Computed values

Crystal	Case	Functional	Remark	Si 2p3/2 binding energy (referenced to the Fermi level, calibrated to one measured line) [eV]
Pt(111) (clean surface)	Si atom (in C6H14NSi; bonded to N, and to 3 Pt of the surface) of reacted SiH3(NiPr2) (split into C6H14NSi (on Pt) and 3 × H (on Pt)), surface coverage 0.94 nm⁻²	r2SCAN ΔSCF on r2SCAN+rVV10 geometries	its lab check passed, but had no case like this; other products may be lower	99.74